{"compound": "Ba2UMoO6", "space_group": "Fm-3m", "method": "r2SCAN+U", "closest Mo–O contact distance [Å]": 2.12, "closest U–O contact distance [Å]": 2.14, "closest Ba–O contact distance [Å]": 3.01}
{"compound": "La6ZnGa5", "space_group": "Immm", "method": "DFT-r2SCAN", "Vzz at the Zn nucleus [×10²¹ V/m²]": -0.52, "electric field gradient asymmetry η at the zinc nucleus": 0.83, "Zn quadrupolar coupling constant CQ (absolute value) [MHz]": 1.53, "highest Zn NQR frequency [MHz]": 0.417}